Calculations on a neutral osmium vacancy (V_Os) in BaOs₄Sb₁₂ skutterudite (34-atom supercell, referenced to the pure elements) with GGA-PBEsol yield an E_f of 0.91 eV.

With GGA-PBEsol, we obtain for a neutral oxygen vacancy (V_O) (next to 1 Hf and 2 Ti) in HfTi₂SiO₈ [Cmm2] (48-atom supercell, referenced to the pure elements) an E_f of 5.72 eV.

With HSE06+D3(BJ), we obtain for a neutral sulfur vacancy (V_S) (next to 2 Sn and 1 Ti) in TiSnTaS₆ [Cm] (27-atom supercell, referenced to the pure elements) (remark: doubtful: it includes the strain energy of another functional's geometry) an E_f of 1.78 eV.

Calculations on a neutral As-on-Al antisite (next to 4 As) in In3Al2P2As3 [Imm2] (30-atom cell, from the pure elements) with SevenNet-0 (machine-learned potential) yield an E_f of 1.49 eV.

With LDA, we obtain for a neutral Te vacancy (site 2 of 5) in CdZn4Te5 [Cm] (30-atom cell, from the pure elements) (remark: doubtful: it includes the strain energy of another functional's geometry) an E_f of 2.77 eV.

With WC, we obtain for neutral boron in an interstitial position (Bᵢ) in MgPd₂Cu [P4/mmm] (32-atom supercell, referenced to the pure elements) (remark: doubtful: it includes the strain energy of another functional's geometry) an E_f of -0.08 eV.

Calculations on a neutral zirconium vacancy (V_Zr) in ordered Hf₀.₅Zr₀.₅S₂ [C2/c] (36-atom supercell, referenced to the pure elements) with HSE06+D3(BJ) (remark: doubtful: it includes the strain energy of another functional's geometry) yield an E_f of 9.74 eV.

With r²SCAN, we obtain for a neutral carbon vacancy (V_C) (next to 3 Hf and 3 Ti) in Hf₂WTiC₄ [R3m] (32-atom supercell, referenced to the pure elements) an E_f of 1.37 eV.